Simulation summary

Within r²SCAN, Reuss's bound at 300 K, HoPd2In Heusler compound is found to have a bulk modulus in the Reuss approximation at T = 300 K from the r2SCAN meta-GGA of 110.5 GPa.

Within r²SCAN+rVV10, NaBaCuO3 [Cmcm] is found to have a V/N of 14 Å³ per atom.

Within hybrid DFT (HSE06), monoclinic ScOF is found to have a theoretical minimum direct band gap of 6.59 eV, a density of 3.86 g/cm3 and a ΔE vs. competing phases of -11 meV atom⁻¹.

Within PBE0, BaMg(CO3)2 [No. 167] is found to have a DFT-PBE0 energy gap Eg of 7.04 eV.

Within PBEsol, from the optical spectrum, PbMgTa2O6 [R3] (wavelength: 633, thickness: 200) is found to have a conduction-electron plasma energy of 1.73 eV.

Within hybrid DFT (HSE06), CaCuInP2 [No. 156] is found to have a magnetic moment of 0.0 μB per atom.

AgSnBSe4 [Pc] was studied in r²SCAN+rVV10, where its V/N equals 24 Å³ per atom.

Within PBEsol, harmonic, PrOs2B2 [No. 70] is found to have a PBEsol frequency of the lowest zone-center optical mode (imaginary given as negative) of 53 cm⁻¹, a highest zone-centre vibrational frequency in PBEsol neglecting LO–TO splitting of 798 cm⁻¹, a minimum phonon wavenumber over wave vectors that double the unit cell (DFT-PBEsol, negative when imaginary) of 45 cm⁻¹, a most negative phonon frequency (PBEsol, 0 if no imaginary modes) of 0 cm⁻¹, an upper edge of the PBEsol phonon spectrum of 798 cm⁻¹ and an average phonon frequency (PBEsol) of 300 cm⁻¹.